Calculated properties

With rev-vdW-DF2, we obtain for the elementary step SiF3CH3* → CH3* + SiF3* on Si-terminated PtSi(011) (b < a < c setting) (remark: this method missed its lab check) a transition-state energy relative to the adsorbed reactant of 1.66 eV and a TS energy vs. gas-phase reactant of 1.36 eV.